DFT results

r²SCAN predicts that the Ti–V antisite pair in Ti3VN4 (#65) (charge: 0) has a formation energy of a close antisite pair of 0.06 eV. r²SCAN predicts that the Ge–Ta antisite pair in NaGeTaO5 (#15) (charge: 0) has a formation energy of a close antisite pair of 1.37 eV. r2SCAN+rVV10 predicts that the As–Zn antisite pair in Ba3Zn2As4 (#12) (charge: 0) has a formation energy of a close antisite pair of 2.50 eV. r²SCAN predicts that the Mo–W antisite pair in ordered W0.25Mo0.75 (#225) (charge: 0) has a formation energy of a close antisite pair of 0.01 eV.